First-principles data

Crystal & Space group & Method & Remark & Net magnetic moment [μB per atom] \\
\hline
Mn$_3$Cu$_4$P$_3$ & Cmcm & r²SCAN+rVV10 & - & 0.00 \\
cobalt hydroxide fluoride & Pmn2$_1$ & r²SCAN+U+rVV10 & - & 0.00 \\
CdAsO$_2$F & P1 & HSE06+D3 & - & 0.00 \\
PbCu6O8 & Fm-3m & r2SCAN meta-GGA & - & 0.00 \\
CaCoB & P4/nmm & r²SCAN+rVV10 & - & 0.00 \\
AgFeO$_3$ & P4/mbm & r2SCAN meta-GGA & - & 0.60 \\
RbKHgTe2 & I-4m2 & HSEsol & - & 0.00 \\
K$_2$Pb$_2$TeSe$_2$ & I2$_1$2$_1$2$_1$ & r²SCAN+rVV10 & - & 0.00 \\
perovskite thallium manganese fluoride & - & r2SCAN meta-GGA & - & 0.00 \\
Y$_2$Pt$_3$Zn$_{14}$ & R-3m & r2SCAN meta-GGA & - & 0.00 \\
RuMoF$_6$ & R-3 & r²SCAN+rVV10 & - & 0.25 \\
LuAP & C2/m & HSE06 hybrid DFT & - & 0.00 \\
anti-K2NiF4-type Ba$_4$Bi$_2$O & - & HSE06 hybrid DFT & - & 0.00 \\
CeNi$_4$Zn & P-6m2 & r2SCAN meta-GGA & - & 0.03 \\
Rb2NaScF6 & Fm-3m & r2SCAN meta-GGA & - & 0.00 \\
CsNa$_2$Bi & P6$_3$/mmc & r²SCAN+rVV10 & - & 0.00 \\
Rb$_6$NaSbTe & Imm2 & r2SCAN meta-GGA & - & 0.00 \\
CaLaRu$_2$Rh$_2$ & Imm2 & r2SCAN meta-GGA & - & 0.00 \\
cubic perovskite rubidium germanium iodide & - & r²SCAN+rVV10 & - & 0.00 \\
sodium ozonide & Imm2 & r²SCAN+rVV10 & - & 0.00 \\
MnPdP & P-62m & r2SCAN meta-GGA & - & 0.00 \\
Mg$_2$CdSb$_2$ & P3m1 & r²SCAN+rVV10 & - & 0.00 \\
NaGaO2 & Fd-3m & r2SCAN meta-GGA & - & 0.00 \\
NaSrNi$_2$O$_6$ & P-6m2 & r2SCAN meta-GGA & the magnetic order is undecided & 0.10 \\